single Cr adatom on a free-standing pristine 1T-HfS₂ monolayer | HSE06+rVV10 on r2SCAN+rVV10 geometries (remark: the same calculation in r2SCAN+rVV10 missed its lab check; may not be converged) | energy relative to the free atom (at the transition state for passing through): 1.48 eV
Ir(111), with a quarter layer of O in fcc hollows (2×2), reaction Pt(MeCp)Me3 → C9H15Pt* + H* (dissociative adsorption), surface supercell of 1.02 nm² | r2SCAN+rVV10 | zero-point correction to the activation barrier (from the adsorbed state): -0.15 eV | zero-point correction to the transition-state energy (relative to the separated reactants): -0.15 eV | zero-point correction to the adsorption energy before reaction: 0.00 eV | zero-point correction to the reaction energy (from the separated reactants to the product): -0.12 eV
[Zr(C₂H₄NO₂)(OH)₃(H₂O)] dissolved in water, distorted octahedral, singlet, ligand bound by 1 O on N and 1 carbonyl O, protonated at amide N; ligand, in any protonation state: acetohydroxamate | ωB97M-V/SMD//B3LYP-D4 with no outer waters | HOMO energy: -9.134 eV | LUMO energy (may be a diffuse state): 0.651 eV | continuum solvation energy: -149.7 kJ/mol | dipole moment: 13.43 D
gaseous CuCl(N2)⁺, doublet, cation of: chloro(dinitrogen)copper | ωB97X-D3(BJ) | Hirshfeld charge on the Cu atom: 0.66 e | Hirshfeld charge on the Cl atom: 0.14 e | Hirshfeld charge on the dinitrogen ligand: 0.20 e | Hirshfeld spin population on the Cu atom: 0.27 | Hirshfeld spin population on the Cl atom: 0.72 | Hirshfeld spin population on the dinitrogen ligand: 0.01
gas-phase EI fragmentation MoCl₃(NH₂) + e⁻ → [MoCl₂(NH₂)]⁺ + Cl + 2e⁻ | ωB97M-V//ωB97X-D3(BJ) (remark: not checked against measurements) | thermochemical threshold energy at 0 K: 11.65 eV
As on Ga's site near the interface of Al2O3 on As-terminated In0.5Ga0.5As(001), top interface Al₂O₃/In₀.₅Ga₀.₅As(001) with As termination, no. 1, 8.3 Å on the In₀.₅Ga₀.₅As side | HSE (remark: one site in one model; shallow levels aren't counted) | stable charge with the Fermi level at the VBM of In0.5Ga0.5As: 2 e | stable charge with the Fermi level at the CBM of In0.5Ga0.5As: 0.00 e
dissociative attachment of an electron to an isolated BH₂(AsH₃) molecule to give atomic hydrogen and the rearranged anion BH(AsH₃)⁻ | r2SCAN-D4//ωB97X-D3(BJ) (remark: not checked against measurements; the neutral has a lower form) | thermochemical threshold energy at 0 K: 0.49 eV
InGaZnO₄ (amorphous), O atom (neighbours Ga at 1.92 Å (which has 4 O), Zn at 1.97 Å (4 O), In at 2.13 Å (5 O), Zn at 2.25 Å (5 O); 2.48 Å from the defect) at an O vacancy (charge 0; the missing O was bonded to 3 In and 1 Ga; nearest metals Ga at 1.8 Å, In at 2.0 Å, In at 2.3 Å, In at 2.6 Å and Ga at 3.6 Å) | HSE06 ΔSCF on r2SCAN geometries (remark: not checked against measurements; a learned potential made the glass; it may ionize in a larger cell) | core-level O 1s binding-energy shift (relative to its element's mean in the defect-free film): 0.20 eV
a parallel bilayer of WSe2 in AbA BcB stacking, at +4% biaxial strain, sites lettered from the bottom, anions in capitals | r2SCAN+rVV10 (remark: not checked against measurements) | electron transfer from the lower layer to the upper: 1.90 ×10¹² cm⁻²
Br-adsorbed Si(100) (θ = 13.5 Br/nm², clean starting surface: p(2×2), buckled dimers), cell area 1.18 nm² | r2SCAN+rVV10 (remark: a rebuilt layer, which a real surface needn't reach; this method missed its lab check on level shifts) | shift of the vacuum level from the unmodified surface (against the potential deep in the slab): 0.55 eV
the aqueous cleavage of the Si-O bond of Si(OH)3-OSi(OH)3 (a cluster model of SiO2) by HF, 3 further explicit waters, etchant at 1 mol/L, associative path | ωB97M-V/SMD//B3LYP-D4 (remark: this method missed its lab check) | Gibbs energy barrier at 25 °C (largest rise from the reactants or any minimum reached first): 58.3 kJ/mol | log10 of the Eyring rate per bond in s⁻¹ (25 °C, 1 mol/L of etchant): 2.6 | log10 of the second-order Eyring rate constant per bond in L mol⁻¹ s⁻¹ (25 °C, dilute limit): 2.6
interstitial oxygen in amorphous indium gallium zinc oxide (In:Ga:Zn = 3:2:1), at a site where it rests at charge 0 as a peroxide ion, with O bonded to In at 2.14 Å, In at 2.14 Å, and O bonded to Zn at 1.96 Å, In at 2.24 Å, Zn at 2.30 Å | HISS (remark: a learned potential made the glass; not checked against measurements, and a related check on crystals missed; a single hole may be bound too weakly; one site in one model) | effective correlation energy U: -0.05 eV
amorphous InGaZnO_x (In/Ga/Zn molar ratio 3/1/2), O atom (bonded to 2 In, 1 Ga and 1 Zn; 3.55 Å from the defect) at interstitial H (charge -1; as a hydroxyl; nearest metals Zn at 2.3 Å, Zn at 2.5 Å, In at 2.8 Å, In at 2.8 Å and Zn at 2.9 Å) | r²SCAN (remark: not checked against measurements; a learned potential made the glass; it may ionize in a larger cell; metals trap two of the electrons, and in HSE06 such forms are almost never as stable as charge +1; without the cell's charged background, about 0.2 eV higher per unit of positive charge; with the core hole its sign may differ) | initial-state O 1s binding-energy shift (relative to its element's mean in the defect-free film): 1.11 eV | initial-state O 1s binding-energy shift (relative to the same atom without the defect): 0.09 eV
the aqueous cleavage of the Ge-O bond of Ge(OH)3-OGeH3 (a cluster model of GeO2) by water, 3 further explicit waters, in pure water, associative path | ωB97M-V/SMD//B3LYP-D4 (remark: this method missed its lab check) | Gibbs energy of the reactant complex relative to the separated reactants (25 °C): 15.8 kJ/mol | Gibbs energy of the first intermediate relative to the separated reactants (adduct, 25 °C): 33.4 kJ/mol | Gibbs energy of the second intermediate relative to the separated reactants (adduct, 25 °C): 66.4 kJ/mol | Gibbs energy of the third intermediate relative to the separated reactants (adduct, 25 °C): 35.0 kJ/mol | Gibbs energy of the fourth transition state relative to the separated reactants (Ge-O breaks, 25 °C): 37.4 kJ/mol | Gibbs energy of the product complex relative to the separated reactants (25 °C): 19.9 kJ/mol
clean (111) facet of Cu, tetrakis(dimethylamido)hafnium adsorbed on a full inhibitor layer of 1,2,4-triazole (bound by triazole → C2H2N3* + ½ H2; 5.4 per nm²), supercell area of 1.48 nm² | transition-state theory on rev-vdW-DF2//r2SCAN+rVV10 (remark: not checked against measurements; with estimated vibrations) | Arrhenius activation energy of molecular desorption (250 °C): 1.67 eV | log10 of the rate constant of molecular desorption in s⁻¹ (150 °C): 2.4 | log10 of the rate constant of molecular desorption in s⁻¹ (250 °C): 6.2 | log10 of the rate constant of molecular desorption in s⁻¹ (350 °C): 8.8
reaction 7/4 NiSi2(s) + SiH3N(CH3)2(g) → 1/4 Si3N4(s) + 7/4 NiSi(s) + 2 SiC(s) + 9/2 H2(g) | rev-vdW-DF2 (remark: not checked against measurements) | electronic reaction energy: -2.16 eV | reaction free energy with each gas at 1 bar (200 °C): -4.37 eV | reaction free energy with each gas at 1 bar (300 °C): -4.69 eV | reaction free energy with each gas at 1 bar (400 °C): -5.01 eV